DFT results

According to DFT-PBEsol, In transport along the Σ9 (221) symmetric [1-10]-tilt grain boundary in face-centered cubic Cu (remark: the same calculation in r2SCAN missed its lab check; may depend on the cell's width) has an Em(In_Cu–V_Cu) along [11-4] of 1.32 eV and a migration energy of the In interstitial or interstitialcy along [11-4] of 0.76 eV.